Simulation summary

DFT (r2SCAN) gives the (110) surface of alpha-LiBi (9.4 Å film) (remark: doubtful: it includes the strain energy of another functional's geometry) a surface energy of 0.43 J/m2.
DFT (PBE) gives the (100) surface of RbO (space group Immm) (12.5 Å film) (remark: doubtful: it includes the strain energy of another functional's geometry) a surface energy of 0.38 J/m2.